Calculated properties

## ClLuO5Ti2 (Cm)
r2SCAN results
E_f: -3.33 eV/atom

## LiSr2Rh (Fm-3m)
PBEsol results
E_f: -0.04 eV/atom

## GePdS (R3)
r2SCAN results
E_f: -0.48 eV/atom

## F4H3NO2 (P1)
rev-vdW-DF2 results
E_f: -1.17 eV/atom